Simulation summary

Within r²SCAN+rVV10, (cyclopentadienyl)trimethoxohafnium adsorbed on a full inhibitor layer of acetic acid (bound by AcOH + OH* → C2H3O2* + H2O; 3.4 per nm²), less one molecule per cell, on a-SiO₂ (4.1 OH/nm²) (surface cell area 1.45 nm²) (remark: not checked against measurements; one patch of a glass that a learned potential made; the slab has a lower form) is found to have a molecular adsorption energy (negative if bound) of -1.16 eV.